Crystal	System	Functional	Remark	Result
pristine α-Al2O3(0001)	reaction Al(OCH3)3* + 3 H* (on O) → Al vacancy holding 3 H + Al(OCH3)3(g) at a top Al atom (originally bonded to 3 O), 1.37 nm² surface cell	HSE06-D3(BJ)//r2SCAN+rVV10	not checked against measurements	desorption energy of the etch product 7.33 eV
β-Si3N4(0001) with 6.0 NH2 and 6.0 NH per nm²	loss peak (mostly the symmetric C-H stretch of CH3 bonded to N) in the infrared difference spectrum (after less before, reacting groups only, field normal to the surface, 20 cm-1 line width) of the step N-Hf(NH2)(NEtMe)2* + NH3 → N-Hf(NH2)2(NEtMe)* + HNEtMe (earlier: Hf(NEtMe)4 binds at N-H and loses NEtMe as HNEtMe, then NH3 replaces the grafted group's NEtMe with NH2, releasing HNEtMe), 1.5 nm² cell	r2SCAN+rVV10	such values missed their lab check in r2SCAN+rVV10; the product may have lower forms	harmonic wavenumber 2920 cm-1